Calculated properties

Crystal; System; Method; Remark; Segregation energy relative to a substitutional site in bulk WSi2 (negative = favorable segregation) [eV]
P substituting for Si at the (211) twin boundary in C11b WSi2; substituting for Si 2.0 Å from the boundary plane, one solute atom per 0.85 nm²; r²SCAN; not checked against measurements; -0.09